Simulation summary

Within r2SCAN, the (1 2 0) surface of ordered W0.5Mo0.5CoB (Pmn2_1) (remark: on (120), next to Co, Mo and W) is found to have a barrier to splitting gaseous N2 in r2SCAN of 0.24 eV.
The (101) surface of ScCoGa (Pnma) was studied in r2SCAN (remark: on (101), with the saddle 0.71 eV below the gas), where its barrier to splitting gaseous N2 in r2SCAN equals 0.00 eV.
The (0 0 1) surface of calcium yttrium thorium carbide CaY6ThC10 (P2/m) was studied in r2SCAN (remark: on (001), with the saddle 0.38 eV below the gas), where its barrier to splitting gaseous N2 in r2SCAN equals 0.00 eV.